Computed values

rSCAN run on elemental tin (Pm-3n, cubic) (remark: doubtful: the k-mesh, or the interpolation on it, may be too coarse) finished: electronic DOS in a window of about ±0.2 eV centered on the Fermi energy = 0.573 states/eV per atom
PET-MAD-S 1.6 (machine-learned potential) run on CaAgAs2 (P4/nmm, tetragonal) (remark: doubtful: it relaxed to a cell whose proportions differ from the given one's by over 8%; without LO-TO splitting) finished: highest phonon wavenumber at q = 0 (without LO–TO splitting) = 183 cm-1
r2SCAN run on Hf2Zr5C3N4 (R3m, rhombohedral) finished: a-axis length = 3.269 Å, c = 56.06 Å, density = 8.693 g/cc, average nearest-neighbor distance ⟨dNN⟩ = 2.291 Å, minimum first-shell distance around Zr = 2.283 Å, longest center-to-vertex distance in the Zr coordination polyhedron = 2.365 Å
PBEsol run on KRhSe2 (R-3m) finished: shear modulus (VRH average) = 30.60 GPa, isotropic Young's modulus in the Voigt–Reuss–Hill (VRH) scheme = 78.06 GPa, elastic modulus C11 = 128.5 GPa, elastic modulus C12 = 39.76 GPa, elastic modulus C13 = 36.00 GPa
PBEsol run on ordered W0.8Mo0.2N (P-6m2, hexagonal) finished: electronic DOS in a window of about ±0.2 eV centered on the Fermi energy = 0.518 states/eV per atom
r2SCAN run on Nb2W2CN2 (C2, monoclinic), Imm2 order finished: electronic DOS in a window of about ±0.4 eV centered on the Fermi energy = 0.356 states/eV per atom
SCAN+rVV10 run on C22Cl14 (C2/m, monoclinic) finished: calculated band gap = 1.97 eV
LDA run on Ba2WTiO6 (Fm-3m, cubic) finished: electronic DOS in a window of about ±0.2 eV centered on the Fermi energy = 0.277 states/eV per atom
MACE-MPA-0 (machine-learned potential) run on O3-lithium chromite, -1.6% uniaxial strain along [0001] (remark: not the ground state) finished: lowest zone-center optical phonon frequency (negative if imaginary) = 164.8 cm-1
PBEsol run on BaSbAsO6 (P-31m) finished: volume per atom = 14.8 Å3/atom
HSE06 run on YInCO (P63mc) finished: onset energy of strong light absorption (abs. coeff. 10/μm) = 3.491 eV, reflectance R at λ = 589 nm = 23.57 %, index of refraction at 589 nm = 2.885, imaginary refractive index (589 nm) = 0.081, index of refraction at 193 nm = 2.309, imaginary refractive index (193 nm) = 1.463
PET-OMAD-S (machine-learned potential) run on In2GaBP4 (I-42m, tetragonal) finished: shear modulus (VRH average) = 41.96 GPa, isotropic Young's modulus in the Voigt–Reuss–Hill (VRH) scheme = 107.8 GPa, elastic modulus C11 = 117.3 GPa, elastic modulus C12 = 64.89 GPa, elastic modulus C13 = 63.03 GPa, elastic modulus C33 = 132.7 GPa
HSE06 run on Na2BaPb2Te4 (C2/m, monoclinic) finished: calculated band gap = 1.14 eV
rVV10 run on Hf3Te2 (I4/mmm, tetragonal), +0.75% uniaxial strain along [100] finished: electronic DOS in a window of about ±0.2 eV centered on the Fermi energy = 0.528 states/eV per atom, energy relative to the unstrained structure = 0.297 meV per atom, uniaxial normal stress (compression negative) = 0.607 GPa
LDA run on SnGe4C (Cm, monoclinic) (remark: doubtful: it includes the strain energy of another functional's geometry) finished: formation enthalpy = 0.39 eV/atom
r2SCAN run on MnNi6Hg (P-6m2, hexagonal), on the lattice of MnNi6Zn finished: electronic DOS in a window of about ±0.2 eV centered on the Fermi energy = 0.725 states/eV per atom, spin polarization near the Fermi level = -55.15 %, maximum local spin moment = 3.659 Bohr magnetons
r2SCAN run on Lu2Cu2SrPbS6 (Amm2) (remark: doubtful) finished: directional harmonic mean hole mass ⟨1/mh*⟩⁻¹ = 1.364 m_0
MACE-MPA-0 (machine-learned potential) run on MgSn3Se3Te (Pmm2, orthorhombic) (remark: without LO-TO splitting) finished: highest phonon wavenumber at q = 0 (without LO–TO splitting) = 195 cm-1
r2SCAN run on B6PAs3Sb2 (P3m1) finished: volume per atom = 14.8 Å3/atom
PET-MAD-S 1.6 (machine-learned potential) run on Ag12AuSb3 (Fmm2, orthorhombic) finished: volume per atom = 18.9 Å3/atom
LDA run on moly disulfide (Pa-3, cubic), at 2 GPa finished: electronic DOS in a window of about ±0.4 eV centered on the Fermi energy = 1.030 states/eV per atom, maximum local spin moment = 0.733 Bohr magnetons
WC run on In5AlP2As4 (P4mm), +2% uniaxial strain along [110], other dimensions held finished: electronic DOS in a window of about ±0.4 eV centered on the Fermi energy = 0.465 states/eV per atom
r2SCAN run on PtCu2 (P-3m1) finished: formation enthalpy = -0.12 eV/atom
HSEsol run on ordered Sn0.5Ge0.5Bi2Se4, freestanding sheet finished: calculated band gap = 0.20 eV
PET-OMAD-S (machine-learned potential) run on K2CdSiTe4 (Fmm2, orthorhombic), +2.25% biaxial strain in the (010) plane, other dimensions held finished: energy relative to the unstrained structure = 4.282 meV per atom, half-trace of the in-plane stress tensor (compression negative) = 0.950 GPa
HSE06 run on VWB4 (Pmma, orthorhombic) finished: electronic DOS in a window of about ±0.4 eV centered on the Fermi energy = 0.318 states/eV per atom, shear modulus (VRH average) = 197.3 GPa, isotropic Young's modulus in the Voigt–Reuss–Hill (VRH) scheme = 494.1 GPa, νH = 0.252, aggregate compressional wave velocity VP = 7.957 km s⁻¹, polycrystalline transverse sound velocity = 4.580 km s⁻¹
optB88-vdW run on TaMn2P2 (I4/mmm, tetragonal), on the lattice of ZrMn2P2 finished: electronic DOS in a window of about ±0.2 eV centered on the Fermi energy = 0.981 states/eV per atom
PBEsol run on Mo3Mg (Pm-3n, cubic), on the lattice of Mo3Zn finished: νH = 0.316, aggregate compressional wave velocity VP = 6.683 km s⁻¹, polycrystalline transverse sound velocity = 3.466 km s⁻¹, ΘD (elastic) = 471.4 K
PBEsol run on ordered Ag2Ga2.5Al0.5 (P4/mmm, tetragonal) (remark: doubtful) finished: electronic DOS in a window of about ±0.2 eV centered on the Fermi energy = 0.293 states/eV per atom
PET-OMat-S (machine-learned potential) run on Ti5Rh3 (Im-3m) finished: aggregate compressional wave velocity VP = 5.456 km s⁻¹, polycrystalline transverse sound velocity = 2.489 km s⁻¹, ΘD (elastic) = 337.2 K
r2SCAN+rVV10 run on MoNiCuAl (P4mm, tetragonal) finished: electronic DOS in a window of about ±0.2 eV centered on the Fermi energy = 0.489 states/eV per atom, average electron speed at the Fermi level = 4.764 10⁵ m/s
r2SCAN run on CaMn2C2 (Fddd, orthorhombic), spins alternating (010) planes finished: electronic DOS in a window of about ±0.2 eV centered on the Fermi energy = 0.589 states/eV per atom, maximum local spin moment = 1.913 Bohr magnetons